Calculated properties

At the RPBE//PBE0-D3(BJ) level, the gas-phase reaction Al(C2H5)2(hfac) → Al(C2H5)2 + hfac (hfac: hexafluoroacetylacetonate) (remark: not checked against measurements) shows a reaction enthalpy ΔrH at T = 298 K of 500.1 kJ/mol.

According to ωB97M(2)//PBE0-D3(BJ), the gas-phase reaction Ir(thd)(chd) + H2 → IrH(chd) + Hthd (chd: 1,3-cyclohexadiene, thd: 2,2,6,6-tetramethyl-3,5-heptanedionato) (remark: not checked against measurements) has a reaction enthalpy ΔHr at T = 298 K of 174.5 kJ/mol.

According to CCSD(T)//PBE0-D3(BJ), the gas-phase reaction MoOF3 + H2 → Mo(O)HF2 + HF (remark: not checked against measurements) has a reaction enthalpy ΔHr at T = 298 K of 53.8 kJ/mol.

According to PW6B95-D3(BJ)//ωB97X-D3(BJ), the gas-phase reaction of MoCl4 with HN(CH3)2 to form Mo(N(CH3)2)Cl3 by proton transfer and HCl elimination (remark: the same calculation in ωB97M-V missed its lab check on transition metals' reaction enthalpies) has an enthalpy change of the reaction at 298 K of 14.5 kJ/mol.

At the ωB97M(2)//PBE0-D3(BJ) level, the gas-phase reaction MoOBr3 + H2 → Mo(O)HBr2 + HBr (remark: not checked against measurements) shows a reaction enthalpy ΔHr at T = 298 K of 96.2 kJ/mol.

At the PW6B95-D3(BJ)//ωB97X-D3(BJ) level, the formation of CpNiH and BH2CH2CHCH2 from CpNi(allyl) and BH3 by gas-phase ligand exchange (remark: not checked against measurements) shows an enthalpy change of the reaction at 298 K of 72.5 kJ/mol.

At the ωB97M(2)//PBE0-D3(BJ) level, the gas-phase reaction RuH2(PF3)4 → Ru(PF3)4 + H2 (remark: not checked against measurements) shows a reaction enthalpy ΔHr at T = 298 K of 164.1 kJ/mol.

According to r2SCAN-D4//ωB97X-D3(BJ), the gas-phase reaction C6H5NH2 + Si(NH2)(OSiH3)3 → NH3 + Si(OSiH3)3(NHC6H5) (second reactant: a molecular model of an amino group on oxide; surface modeled: silicon oxynitride) (remark: not checked against measurements) has an enthalpy change of the reaction at 298 K of -7.7 kJ/mol.

At the rev-vdW-DF2//PBE0-D3(BJ) level, the gas-phase reaction Nb(CH3)3Cl2 → Nb(CH3)3Cl + Cl (remark: not checked against measurements) shows a reaction enthalpy ΔrH at T = 298 K of 395.8 kJ/mol.

At the r2SCAN+rVV10//PBE0-D3(BJ) level, the gas-phase reaction Hf(N(CH3)2)3Cp → HfH(N(CH3)2)2Cp + CH3NCH2 (remark: not checked against measurements) shows a reaction enthalpy ΔrH at T = 298 K of 187.0 kJ/mol.

According to ωB97M(2)//PBE0-D3(BJ), the gas-phase reaction InH2(NHtBu) → InH + tBuNH2 (remark: not checked against measurements) has a reaction enthalpy ΔHr at T = 298 K of 27.0 kJ/mol.

At the r2SCAN-D4//PBE0-D3(BJ) level, the gas-phase reaction AlH2(NHMe) → AlH3 + HN=CH2 (remark: not checked against measurements) shows a reaction enthalpy ΔHr at T = 298 K of 214.9 kJ/mol.

According to ωB97M-V//PBE0-D3(BJ), the gas-phase reaction Sc(OMe)3 → ScH(OMe)2 + HCHO (remark: not checked against measurements) has a reaction enthalpy ΔHr at T = 298 K of 260.5 kJ/mol, a reaction Gibbs energy, ΔrG, at T = 298 K and p = 1 bar of 218 kJ/mol, a reaction Gibbs energy, ΔrG, at T = 500 K and p = 1 bar of 186 kJ/mol and a reaction Gibbs energy, ΔrG, at T = 700 K and p = 1 bar of 153 kJ/mol.

At the r2SCAN-D4//PBE0-D3(BJ) level, the gas-phase reaction Ba(OiPr)2 → BaH(OiPr) + Me2CO (remark: not checked against measurements) shows a reaction enthalpy ΔHr at T = 298 K of 217.1 kJ/mol.

At the PBE0-D3(BJ) level, the gas-phase reaction BH3 → BH + H2 (remark: not checked against measurements) shows a reaction enthalpy ΔHr at T = 298 K of 372.6 kJ/mol and a reaction entropy at 298 K and 1 bar of 114 J/(mol K).

At the CCSD(T)//PBE0-D3(BJ) level, the gas-phase reaction GaCl2(NMe2) → GaHCl2 + MeN=CH2 (remark: not checked against measurements) shows a reaction enthalpy ΔHr at T = 298 K of 133.0 kJ/mol.

According to CCSD(T)//PBE0-D3(BJ), the gas-phase reaction WO2I2 + NH3 → WO2I(NH2) + HI (remark: not checked against measurements) has a reaction enthalpy ΔHr at T = 298 K of 36.4 kJ/mol.

According to ωB97M(2)//PBE0-D3(BJ), the gas-phase reaction Ti(NMe2)3(O2CH) → TiH(NMe2)3 + CO2 (remark: not checked against measurements) has a reaction enthalpy ΔHr at T = 298 K of 161.0 kJ/mol.

At the r2SCAN-D4//PBE0-D3(BJ) level, the gas-phase reaction Al(CH3CH(CH2)CH3)Cl2 → Al(CH3CHCH2)Cl2 + CH3 (remark: not checked against measurements) shows a reaction enthalpy ΔrH at T = 298 K of 290.9 kJ/mol.

According to ωB97M(2)//PBE0-D3(BJ), the gas-phase reaction Ag(OEt) → Ag(OH) + C2H4 (remark: not checked against measurements) has a reaction enthalpy ΔHr at T = 298 K of 55.8 kJ/mol.

At the optB88-vdW//PBE0-D3(BJ) level, the gas-phase reaction CH2ICHO → CH2CO + HI (remark: not checked against measurements) shows a reaction enthalpy ΔrH at T = 298 K of 49.7 kJ/mol.

According to r2SCAN+rVV10//PBE0-D3(BJ), the gas-phase reaction Al(CH3CH(CH2)CH3)3 → Al(CH3CH(CH2)CH3)2(CH3) + CH3CHCH2 (remark: not checked against measurements) has a reaction enthalpy ΔrH at T = 298 K of 82.9 kJ/mol.

At the ωB97M-V//ωB97X-D3(BJ) level, the gas-phase reaction Ru(C2H5)Cp(CO) + Si(OH)2(OSiH3)2 → RuH(OSi(OH)(OSiH3)2)(C2H5)Cp(CO) (second reactant: a molecular model of a geminal silanol; surface modeled: silica) (remark: not checked against measurements; a species has a lower, rearranged form) shows an enthalpy change of the reaction at 298 K of 20.0 kJ/mol, a Gibbs free energy change for the reaction at 100 °C and 1 bar of 98.9 kJ/mol, a Gibbs free energy change for the reaction at 200 °C and 1 bar of 120.9 kJ/mol, a Gibbs free energy change for the reaction at 300 °C and 1 bar of 142.8 kJ/mol and a Gibbs free energy change for the reaction at 400 °C and 1 bar of 164.8 kJ/mol.

According to rev-vdW-DF2//PBE0-D3(BJ), the gas-phase reaction RuCl4 → RuCl3 + Cl (remark: not checked against measurements; a ground state's spin is unsure) has a reaction enthalpy ΔrH at T = 298 K of 291.4 kJ/mol.